Compound; System; Functional; Remark; Result
low-density amorphous InGaZnO₄ (4.75 g/cm³); metal atom (of those within 4 Å) whose 1s level changes most at interstitial H (charge +1); HSE06 on r2SCAN geometries; "such values missed their lab check, which had only other elements; a learned potential made the glass; some sites include a lasting rearrangement of the glass"; "size of the quadrupole coupling C_Q of ¹¹⁵In (mean over 11 sites where that is In) 290 MHz; size of the quadrupole coupling C_Q of ¹¹⁵In (lowest of 11 sites where that is In) 181 MHz; size of the quadrupole coupling C_Q of ¹¹⁵In (highest of 11 sites where that is In) 386 MHz; scatter (1σ) of the size of the quadrupole coupling C_Q of ¹¹⁵In (over 11 sites where that is In) 65 MHz; size of the quadrupole coupling C_Q of ¹¹⁵In (mean over the 7 sites where it's bonded to 5 O) 301 MHz; size of the quadrupole coupling C_Q of ¹¹⁵In (mean over the 3 sites where it's bonded to 6 O) 249 MHz"
amorphous In-Ga-Zn oxide (In:Ga:Zn = 4:1:1); metal atom (of those within 4 Å) whose 1s level changes most at interstitial H (charge +1); LAK on r2SCAN geometries; "such values missed their lab check, which had only other elements; a learned potential made the glass; some sites aren't minima in HSE06; some sites include a lasting rearrangement of the glass"; "size of the quadrupole coupling C_Q of ¹¹⁵In (mean over 13 sites where that is In) 201 MHz; size of the quadrupole coupling C_Q of ¹¹⁵In (lowest of 13 sites where that is In) 79 MHz; size of the quadrupole coupling C_Q of ¹¹⁵In (highest of 13 sites where that is In) 317 MHz; scatter (1σ) of the size of the quadrupole coupling C_Q of ¹¹⁵In (over 13 sites where that is In) 80 MHz; size of the quadrupole coupling C_Q of ¹¹⁵In (mean over the 6 sites where it's bonded to 5 O) 234 MHz; size of the quadrupole coupling C_Q of ¹¹⁵In (mean over the 7 sites where it's bonded to 6 O) 173 MHz"
a-In–Ga–Zn–O with cation ratio In:Ga:Zn = 4:2:3; "metal with a share of the trapped electrons at interstitial H (charge -1; with two electrons trapped on metals)"; LAK on r2SCAN geometries; "such values missed their lab check, which had only other elements; a learned potential made the glass; most sites may ionize in a larger cell; some sites include a lasting rearrangement of the glass; most sites are probably less stable than at charge +1"; size of the quadrupole coupling C_Q of ¹¹⁵In (mean over the 5 sites where it's bonded to 5 O) 148 MHz
a-In–Ga–Zn–O with cation ratio In:Ga:Zn = 1:2:1; "metal with a share of the trapped electrons at interstitial H (charge -1; with two electrons trapped on metals)"; LAK on r2SCAN geometries; "such values missed their lab check, which had only other elements; a learned potential made the glass; some sites may ionize in a larger cell; most sites include a lasting rearrangement of the glass; most sites are probably less stable than at charge +1"; "size of the quadrupole coupling C_Q of ¹¹⁵In (mean over 14 sites where that is In) 337 MHz; size of the quadrupole coupling C_Q of ¹¹⁵In (lowest of 14 sites where that is In) 214 MHz; size of the quadrupole coupling C_Q of ¹¹⁵In (highest of 14 sites where that is In) 460 MHz; scatter (1σ) of the size of the quadrupole coupling C_Q of ¹¹⁵In (over 14 sites where that is In) 70 MHz; size of the quadrupole coupling C_Q of ¹¹⁵In (mean over the 5 sites where it's bonded to 3 O) 379 MHz; size of the quadrupole coupling C_Q of ¹¹⁵In (mean over the 7 sites where it's bonded to 4 O) 317 MHz"